Crystal & System & Method & Remark & Result \\
\hline
otherwise bare Ge(001)-(2×1) & reaction SnH2* → SnH* + H* (decomposition of an adsorbed fragment; the group's H moves to a surface Ge atom that is two bonds from its site) bridging the two atoms of one dimer (Ge and Ge), cell cross-section 2.56 nm² parallel to the surface & r²SCAN+rVV10 & - & zero-point energy correction to the activation energy -0.06 eV; ZPE correction to the reaction energy 0.02 eV \\
clean Si(111)-(2×2) with adatoms & reaction Ga(C2H5)3(g) → Ga(C2H5)2* + C2H5* (dissociative adsorption; Ga(C2H5)2 goes to the Si rest atom and C2H5 to the Si adatom) at an adatom and the nearest rest atom (bare Si and bare Si), cell cross-section 1.54 nm² parallel to the surface & r²SCAN+rVV10 & - & zero-point correction to E$_{a}$ from the adsorbed state -0.01 eV; ZPE(TS) − ZPE(separated reactants) -0.02 eV; zero-point vibrational contribution to ΔE$_{ads}$ in the pre-reaction state -0.01 eV; zero-point correction to ΔE$_{rxn}$, from the separated reactants to the product 0.05 eV \\
otherwise bare Ge(111) (2×2) adatom surface & reaction Cl* + H* → HCl(g) (recombinative desorption) at an adatom and the nearest rest atom (Ge-Cl and Sn-H), cell cross-section 1.66 nm² parallel to the surface & r²SCAN+rVV10 & - & zero-point energy correction to the activation energy -0.09 eV; zero-point vibrational energy (ZPVE) correction to the reaction energy for forming the separated products -0.03 eV \\
unpassivated InAs(110) surface & reaction AlMe3 → AlMe2* + Me* (dissociative adsorption), cell cross-section 1.57 nm² parallel to the surface & r²SCAN+rVV10 & - & zero-point correction to E$_{a}$ from the adsorbed state -0.01 eV; ZPE(TS) − ZPE(separated reactants) 0.05 eV; zero-point vibrational contribution to ΔE$_{ads}$ in the pre-reaction state 0.06 eV; zero-point correction to ΔE$_{rxn}$, from the separated reactants to the product 0.05 eV \\
a-SiO$_{2}$ with 4.1 F/nm² & ligand transfer F* + Si(CH3)3(NMe2) → NMe2* + SiF(CH3)3, which hands NMe2 to a top Si atom (originally bonded to 3 O and 1 F), simulation cell with a 1.45 nm² cross-section parallel to the surface & r²SCAN+rVV10 & one patch of a glass that a learned potential made; the surface is metastable, as it has a lower form & zero-point vibrational energy correction to the barrier from the adsorbed state -0.02 eV; ΔZPE of the transition state relative to the separated reactants -0.02 eV; change in zero-point energy on adsorption, before reaction 0 eV; zero-point energy correction to the reaction energy, from separated reactants to separated products 0.00 eV \\
hydroxylated m-HfO$_{2}$($\bar{1}$11) with 2.3 terminal and 2.3 bridging OH per nm² & reaction O-H* + GeF4 → O-GeF3* + HF (first ligand exchange), calculated in a cell of 1.31 square nanometers & r²SCAN+rVV10 & other bonds change too & ΔE$_{ZPE}$ for the forward barrier from the adsorbed state -0.03 eV; ΔZPE_ads (pre-reaction state) 0.06 eV \\
otherwise adsorbate-free Si(001)-(2×1) capped by one monolayer of Ge & reaction B(C2H5)2* → BC2H5* + H* + C2H4(g) (β-hydride elimination; the group's β H atom goes to a surface Ge atom that is three or more bonds from its site) at the two atoms of one dimer (Ge-B(C2H5)2 and Ge-H), cell cross-section 2.36 nm² parallel to the surface & r²SCAN+rVV10 & the saddle covers only part of the step & zero-point energy correction to the activation energy -0.20 eV \\